Computed values

compound  case  theory  remark  shortest bond from adsorbate Al to surface Al [Å]  shortest interfacial Al–Sc bond, adsorbate Al to surface Sc [Å]  shortest interfacial C–Sc bond, adsorbate C to surface Sc [Å]  shortest interfacial H–Sc bond, adsorbate H to surface Sc [Å]  shortest interfacial N–Al bond, adsorbate N to surface Al [Å]  shortest interfacial N–Sc bond, adsorbate N to surface Sc [Å]
AlH2(Me-amd) adsorbed on Al/Sc-terminated Al3Sc(111)  Me-amd: N,N'-dimethylacetamidinate  rev-vdW-DF2  some starts fell apart, so it may be short-lived  2.67  2.92  2.72  2.02  2.04  2.42